{"formula": "PbPtCl₆", "sg": "R3̄", "xc": "r2SCAN+rVV10", "formation energy per atom [eV/atom]": -0.94}
{"formula": "triclinic Mg₂B₂O₅", "xc": "PBE0", "net spin moment [μB per atom]": 0.00}
{"formula": "MoO₃", "sg": "Cmcm", "xc": "DFT-r2SCAN", "net spin moment [μB per atom]": 0.00}
{"formula": "Ni₅Cu₄Be₃", "sg": "P4/mmm", "xc": "DFT-r2SCAN", "bulk modulus B [GPa]": 190}
{"formula": "SrNiO₂", "sg": "Cmcm", "xc": "r2SCAN+U", "net spin moment [μB per atom]": 0.00}
{"formula": "Rb₂Co₂O₅", "sg": "Cccm", "xc": "r2SCAN+U", "max. atomic moment [μ_B]": 2.79, "saturation magnetisation μ_0M_s [T]": 0.00, "FM stabilisation energy against the most favourable competing order [meV per magnetic atom]": -496}
{"formula": "CoTiVS₄", "sg": "Cm", "xc": "DFT-r2SCAN", "formation energy per atom [eV/atom]": -1.19}
{"formula": "Yb₇Au₃", "sg": "P6₃mc", "xc": "DFT-r2SCAN", "formation energy per atom [eV/atom]": -0.65}